DFT results

According to HISS, O_i point defect near the interface of a-Al$_{2}$O$_{3}$ on a-SiO$_{2}$ (distance to interface 1 = 2.0 Å, in a-Al$_{2}$O$_{3}$, CN(Al) = 3 at q = +2, CN(Al) = 4 at q = -2) (remark: one site in one model; includes a wider rearrangement of the stack; the defect moves or rebonds away from this site; not converged with the cell's size; an unsure charge correction; the same calculation in HSE06 missed its lab check) has a +1/-2 CTL referenced to the VBM of amorphous Al$_{2}$O$_{3}$ of 1.88 eV.
At the hybrid DFT (HSE06) level, In_P in the vicinity of the Al$_{2}$O$_{3}$/InP(001) (In-terminated) interface (4.7 Å into the InP from interface 2, the lower cation-terminated (001) face of InP against Al2O3, at a site bonded to 4 In) (remark: one site in one model; this method missed its lab check) shows a 0/-1 CTL referenced to the VBM of amorphous Al$_{2}$O$_{3}$ of 2.24 eV and a thermodynamic transition level (0/-1), energy below the conduction band minimum of amorphous Al$_{2}$O$_{3}$ of 3.19 eV.
At the hybrid DFT (HSE06) level, N_i point defect near the interface of a-Al$_{2}$O$_{3}$ on a-InGa$_{3}$Zn$_{2}$O$_{8}$ (0.7 Å into the amorphous InGa3Zn2O8 from interface 2, bonded to 1 In + 2 O at charge +3, bonded to 1 Ga + 1 O + 2 Zn at charge -1) (remark: one site in one model; the glass itself may hold the carrier; includes a wider rearrangement of the stack; this method missed its lab check) shows a +1/0 CTL referenced to the VBM of amorphous Al$_{2}$O$_{3}$ of 1.97 eV and a thermodynamic transition level (+1/0), energy below the conduction band minimum of amorphous Al$_{2}$O$_{3}$ of 3.46 eV.
According to hybrid DFT (HSE06), V_Ga near the Al$_{2}$O$_{3}$/In$_{0.5}$Ga$_{0.5}$As(110) interface (d = 9.1 Å from interface 2 into In$_{0.5}$Ga$_{0.5}$As, bottom (110) face of In$_{0.5}$Ga$_{0.5}$As facing Al$_{2}$O$_{3}$, 4-fold As coordination) (remark: one site in one model; a metastable level; this method missed its lab check) has a -2/-3 CTL referenced to the VBM of amorphous Al$_{2}$O$_{3}$ of 3.75 eV and a thermodynamic transition level (-2/-3), energy below the conduction band minimum of amorphous Al$_{2}$O$_{3}$ of 1.69 eV.
At the hybrid DFT (HSE06) level, a V_O defect in the vicinity of the interface between Al$_{2}$O$_{3}$ and the In-terminated (001) surface of InAs (3.2 Å into the amorphous Al2O3 from interface 2, the lower cation-terminated (001) face of InAs against Al2O3, at a site bonded to 3 Al) (remark: one site in one model; one charge is only metastable; includes a wider rearrangement of the stack; a nearby site is lower; a lower state of another sort isn't counted; a lower structure may be missing; this method missed its lab check) shows a +2/0 CTL referenced to the VBM of amorphous Al$_{2}$O$_{3}$ of 4.02 eV and a thermodynamic transition level (+2/0), energy below the conduction band minimum of amorphous Al$_{2}$O$_{3}$ of 1.41 eV.